{"compound": "NaVWO6", "space_group": "R3", "method": "r2SCAN", "density ρ [g/cm^3]": 5.46, "energy above the lowest-energy combination of other phases [meV/atom]": 62, "atomization energy per atom [eV atom⁻¹]": 5.77}
{"compound": "orthorhombic lanthanum zinc oxide (La2ZnO4)", "space_group": "Cmce", "method": "r2SCAN", "density ρ [g/cm^3]": 6.88, "energy above the lowest-energy combination of other phases [meV/atom]": 57, "atomization energy per atom [eV atom⁻¹]": 6.00}
{"compound": "Co2AlGe2", "space_group": "P-3m1", "method": "r2SCAN", "density ρ [g/cm^3]": 7.28, "energy above the lowest-energy combination of other phases [meV/atom]": 80, "atomization energy per atom [eV atom⁻¹]": 4.34, "D(E_F) [per eV per atom]": 0.34}
{"compound": "monoclinic sodium niobium selenide (Na3NbSe4)", "space_group": "C2", "method": "r²SCAN+rVV10", "density ρ [g/cm^3]": 4.10, "energy above the lowest-energy combination of other phases [meV/atom]": -48, "atomization energy per atom [eV atom⁻¹]": 3.78}
{"compound": "orthorhombic potassium niobium molybdenum oxide (K3NbMoO7)", "space_group": "Cmc2_1", "method": "r2SCAN", "density ρ [g/cm^3]": 4.02, "energy above the lowest-energy combination of other phases [meV/atom]": 71, "atomization energy per atom [eV atom⁻¹]": 5.29}
{"compound": "ZrSnN2", "space_group": "R3m", "method": "r2SCAN", "density ρ [g/cm^3]": 5.97, "energy above the lowest-energy combination of other phases [meV/atom]": 299, "atomization energy per atom [eV atom⁻¹]": 5.39}
{"compound": "trigonal Tl3AsO4", "space_group": "P-3", "method": "r²SCAN+rVV10", "density ρ [g/cm^3]": 7.81, "atomization energy per atom [eV atom⁻¹]": 3.89}
{"compound": "cubic lanthanum rhodium hydride (LaRhH3)", "space_group": "Pm-3m", "method": "r2SCAN", "density ρ [g/cm^3]": 7.47, "energy above the lowest-energy combination of other phases [meV/atom]": 10, "D(E_F) [per eV per atom]": 0.34}
{"compound": "tetragonal LaMg2Si2H", "space_group": "P4/mmm", "method": "r2SCAN", "density ρ [g/cm^3]": 3.76, "energy above the lowest-energy combination of other phases [meV/atom]": 4, "atomization energy per atom [eV atom⁻¹]": 3.68, "D(E_F) [per eV per atom]": 0.16}
{"compound": "LiMgTcSi", "space_group": "P4/nmm", "method": "r2SCAN", "density ρ [g/cm^3]": 4.54, "atomization energy per atom [eV atom⁻¹]": 3.76, "D(E_F) [per eV per atom]": 0.356}
{"compound": "Na2PbPoSe4", "space_group": "Cmmm", "method": "r²SCAN+rVV10", "density ρ [g/cm^3]": 6.25, "atomization energy per atom [eV atom⁻¹]": 3.02, "D(E_F) [per eV per atom]": 0.025}
{"compound": "rhombohedral Bi2Te3", "method": "r²SCAN+D3", "density ρ [g/cm^3]": 7.59, "energy above the lowest-energy combination of other phases [meV/atom]": -64, "experimental value": "density 7.7 g/cm³ (300 K)"}